Computed values

| formula | symmetry | system | theory | lattice constant a [Å] | lattice constant b [Å] | lattice constant c [Å] | mean distance from the doped site to its 6 nearest neighbours [Å] | change in volume per atom [%] |
|---|---|---|---|---|---|---|---|---|
| HfTi2GeO8 | Pmm2 | Si substituting for Ge, 1 in 4 | r2SCAN | 3.779 | 3.786 | 9.832 | 1.827 | -0.998 |